Ge-doped rutile TiO2 (1 Ge replacing Ti in 8 formula units), film of Cm symmetry, (110) orientation, epitaxially clamped to MoO2, axes of the rutile aristotype, a ≤ b convention / GGA-PBEsol (remark: not checked against measurements; for one orientation of the dopants) / lattice parameter along the a axis: 4.731 Å / b: 4.731 Å / lattice constant c: 2.773 Å / V/Z: 31.01 Å3 / maximum lattice angle deviation from 90°: 2.5 °
amorphous In-Ga-Zn oxide (In:Ga:Zn = 1:3:6), Zn atom (bonded to 4 O; to 5 O without the defect; 2.31 Å from the defect) at an O vacancy (charge 0; the missing O was bonded to 2 Ga and 1 Zn; nearest metals Ga at 1.3 Å, Ga at 1.7 Å, Zn at 2.3 Å, Ga at 3.1 Å and Zn at 3.1 Å) / LAK on r2SCAN geometries (remark: such values missed their lab check; a learned potential made the glass) / ⁶⁷Zn quadrupole coupling C_Q (eQV_zz/h): 23.2 MHz
(2×1) phase of H-covered Si(001), reaction GeH4(g) + H* → GeH3* + H2(g) (exchange with a surface group; the molecule's Ge atom gives one of its own H atoms to the leaving group, and takes the surface's) at a surface Ge atom next to Si, cell cross-section 2.36 nm² parallel to the surface / transition-state theory on RPBE//r2SCAN+rVV10 (remark: not checked against measurements) / log₁₀ of the rate of crossing the barrier from the gas, per free site, in s⁻¹, at p = 1 Torr and T = 400 °C: -11.5 / log₁₀ of the rate of crossing the barrier from the gas, per free site, in s⁻¹, at p = 1 Torr and T = 600 °C: -7.6 / log₁₀ of the rate of crossing the barrier from the gas, per free site, in s⁻¹, at p = 1 Torr and T = 800 °C: -5.2 / log₁₀ of the rate of crossing the barrier from the gas, per free site, in s⁻¹, at p = 1 Torr and T = 1000 °C: -3.4
180° DW on (21-30) in wurtzite-type MgS, kinked IDB*, kink spacing 2½ cells, migrating by kink motion, +3% biaxial strain perpendicular to the polar axis / r2SCAN+rVV10 (remark: this method missed its lab check) / expansion across the domain wall: 7 pm
quartz (SiO2) (P3_221, No. 154), V_O–B_Si, spin state with total moment 1 μB for defect charge 0 and 0 μB for defect charge -1 / HSE06 (remark: the pair isn't bound at some charges) / acceptor ionization energy (0/−): 5.24 eV / Ec − ε(0/−): 2.59 eV
O2 occupying one sulfur site in suspended monolayer GaS / dielectric-dependent range-separated hybrid r2SCAN (remark: such values missed their lab check) / acceptor ionization energy (0/−): 3.98 eV / Ec − ε(0/−): 0.31 eV / absolute (0/-1) transition level (vacuum level = 0): -3.36 eV
asymmetric 52.2° grain boundary (3 -4 0)/(2 -11 10) (Σ75) in CsCl-type IrAl / r²SCAN (remark: not checked against measurements) / grain boundary energy per unit area: 1.59 J/m^2
a free-standing (111) film of 5 cation layers cut from polar orthorhombic (Pca21) HfO2, polar axis c, with 1 × (F⁻ added on the positive face and H⁺ added on the negative face) per 45 Å² cell / r2SCAN+rVV10 (remark: not checked against measurements; sensitive to the arrangement of H; the k-mesh can miss a band edge) / surface ionization energy at the positive end of the polarization: 7.62 eV / ionization energy of the negative polar surface: 6.19 eV / Eea (positively polarised face): 2.98 eV / electron affinity (EA) on the face with negative polarisation charge: 1.55 eV / calculated E_gap (counting any surface states): 4.64 eV